Compound; Space group; System; Method; Remark; Result; lab value
CrB-type NiB (010) surface; -; slab: large; r2SCAN; -; "H adsorption energy (r2SCAN) -0.06 eV; CH3 adsorption energy using the regularized-restored SCAN (r²SCAN) functional 0.85 eV; E_ads(H) − E_ads(CH3) (r²SCAN) -0.91 eV"; -
GdLuO3; Pnma, #62; -; r2SCAN; -; magnetic moment per atom 0.00 μ_B/atom; -
Nb5S2; I4/mmm, #139; -; r2SCAN+D4; -; ΔEf -0.68 eV atom⁻¹; -
gamma-Cd(OH)2; -; -; r2SCAN; -; "modulus of elasticity in shear 21 GPa; E-modulus 56 GPa"; -
CdBeS2; I-42d, #122; -; HSE06; -; "calculated minimum vertical gap between the valence and conduction bands 3.55 eV; calculated band gap including spin-orbit coupling 3.54 eV; crystal density 4.06 g cm⁻³; signed distance to the hull of all other phases (positive above) 45 meV per atom"; -
BaHgCd2GeS6 (100) surface; Cc, #9; -; r2SCAN; -; specific surface energy 0.31 J m-2; -
Ba2Ac3As2S3; I4/mmm; -; r2SCAN; -; "modulus of elasticity in shear 34 GPa; E-modulus 85 GPa"; -
HfMnAs2 (10-10) surface; P-3m1, #164; -; r2SCAN; -; workfunction 4.97 eV; -
LiInSe2; R-3m, #166; -; r2SCAN+rVV10; -; ΔEf -0.99 eV atom⁻¹; -
Cs2PoTeO6; Fm-3m, #225; -; r2SCAN; -; "shallow-donor binding energy in the hydrogenic effective-mass approximation 0.080 meV; effective Bohr radius of a hydrogenic donor 397.0 Å; total (electronic + ionic) dielectric constant ε0 for screening of a point charge 236.7"; -
Rb2Si4O9; P63/m, #176; -; r2SCAN; -; "crystal density 3.77 g cm⁻³; signed distance to the hull of all other phases (positive above) 6 meV per atom; cohesive energy per atom 5.90 eV atom⁻¹"; Rb2Si4O9 (amorphous): density 2.862 g/cm³
Rh2TaIn; I4/mmm, #139; -; r2SCAN; -; "crystal density 13.05 g cm⁻³; signed distance to the hull of all other phases (positive above) -5 meV per atom; cohesive energy per atom 5.85 eV atom⁻¹; density of states at the Fermi level 0.42 per eV per atom"; -
Ce6Pd16Al7; Fm-3m, #225; -; r2SCAN; the magnetic order is undecided; "site magnetic moment (max.) 0.84 μ_B; magnetisation μ0M 0.00 T; abs(P(EF)) 0.00 %; min(E_non-FM) − EFM -1 meV per magnetic atom"; -
Gd15MgTi15SiO48; P1, #1; -; r2SCAN+U; -; "crystal density 6.93 g cm⁻³; signed distance to the hull of all other phases (positive above) 26 meV per atom"; -
CrVO3; R32, #155; -; r2SCAN+U; -; "site magnetic moment (max.) 2.39 μ_B; magnetisation μ0M 0.00 T; min(E_non-FM) − EFM -35 meV per magnetic atom"; -
La8Ti7IrNb8O47F; P1, #1; -; r2SCANh; -; ΔEf -3.33 eV atom⁻¹; -
AlO(OH); P21/m, #11; -; r2SCAN+rVV10; -; ΔEf -2.52 eV atom⁻¹; AlO(OH) (boehmite, Cmcm): formation enthalpy -990.4 kJ/mol (298.15 K)
RbLaIr4Ge2Si2; P4/mmm; -; r2SCAN; -; "crystal density 9.67 g cm⁻³; cohesive energy per atom 5.77 eV atom⁻¹; density of states at the Fermi level 0.375 per eV per atom"; -
PbP2N4; Pna21; -; r2SCAN+rVV10; -; magnetic moment per atom 0.00 μ_B/atom; -
AlNbO3 (001) surface; Cm, #8; -; r2SCAN; may be polar; specific surface energy 1.32 J m-2; -
ScTi5N4; C2/m; -; r2SCAN; -; "crystal density 4.85 g cm⁻³; signed distance to the hull of all other phases (positive above) 67 meV per atom; cohesive energy per atom 6.30 eV atom⁻¹; density of states at the Fermi level 0.40 per eV per atom"; -
FeNiSi; Pnma; no spin; r2SCAN; -; volume per atom 10.5 Å³ per atom; -
SrLaAlO4; Cmcm, #63; -; r2SCAN; -; "self-trapped hole (STH) binding energy 0.41 eV; self-trapped hole (STH) level above Ev 1.53 eV"; -
Sn2ClF5; P1, #1; -; r2SCAN+rVV10; -; bulk modulus 23 GPa; -
LaAlN2; I-42d, #122; -; r2SCAN; -; magnetic moment per atom 0.00 μ_B/atom; -
ordered SiSe0.25S1.75; C2, #5; -; r2SCAN; -; "crystal density 2.34 g cm⁻³; signed distance to the hull of all other phases (positive above) 40 meV per atom; cohesive energy per atom 4.18 eV atom⁻¹"; -
double perovskite Cs2NaScBr6; -; -; r2SCAN+rVV10; -; magnetic moment per atom 0.00 μ_B/atom; -
IrPd7Bi2Sb6; P-3m1, #164; -; r2SCAN; -; magnetic moment per atom 0.00 μ_B/atom; -
MgPt2Si (10-12) surface; P63/mmc, #194; -; r2SCAN; -; workfunction 4.14 eV; -
Hf3Ni3As4; I-43d, #220; -; r2SCAN+rVV10; -; "modulus of elasticity in shear 80 GPa; E-modulus 205 GPa"; -
AgCu2NbTe4; P-42m, #111; -; r2SCAN; -; magnetic moment per atom 0.00 μ_B/atom; -
Cs3TeF; Pm-3m, #221; -; HSE06; -; calculated band gap 3.16 eV; -